transition-state theory on rev-vdW-DF2//r2SCAN+rVV10 predicts that the reaction RuCpEt(CO)2 → Ru(C5H5)Et(CO)* + CO* (RuCpEt(CO)2 = dicarbonyl(cyclopentadienyl)(ethyl)ruthenium) at a full inhibitor layer of acetylacetone (enol) (bound by Hacac → C5H7O2* + ½ H2; 3.4 per nm²) on TiN (100), bare (1.78 nm² supercell, gas pressure 10 Pa) (remark: not checked against measurements; from a constrained structure, not a true saddle; its electronic state is in doubt; with estimated vibrations) has an E<sub>a</sub>(from adsorbed state, 250 °C) in the Arrhenius rate law of 4.24 eV and a log10 k<sub>fwd</sub> (k<sub>fwd</sub> in s⁻¹, adsorbed reactant) at 250 °C of -28.8.